First-principles data

At the r2SCAN level, As2 O3 Se2 Sr2 (#5) shows a D_calc of 4.41 g/cm³ and a crystal binding energy relative to isolated atoms of 4.34 eV atom⁻¹.
According to r2SCAN+rVV10, LiMo2O4 (lithium molybdenum oxide) (#2) has a D_calc of 5.85 g/cm³, a ΔE vs. competing phases of 37 meV per atom and a crystal binding energy relative to isolated atoms of 5.68 eV atom⁻¹.